Computed values

* ordered Zn0.25Cd0.75S0.25Se0.5Te0.25 in No. 8, +3% uniaxial strain along [010]: PBEsol atomic volume 27.2 Å³ per atom
* B4P2AsSb in Amm2, at 5 GPa: PBEsol atomic volume 13.1 Å³ per atom